First-principles data

TaZrSTe₃ in No. 156 by rev-vdW-DF2 -> elastic constant C33 42.58 GPa, elastic constant C44 14.54 GPa, Voigt-Reuss-Hill Poisson ratio ν_VRH 0.238
RbKSrCr2O8 in R3m, +3% biaxial strain in the (0001) plane by r²SCAN (remark: doubtful) -> orientationally averaged effective hole mass (harmonic average) 3.282 m_e